Formula, Space group, Case, Method, Electron work function [eV]
triclinic AgTe2Se4 (010) surface, P-1, a half layer of Te termination above Se, r2SCAN+rVV10, 5.1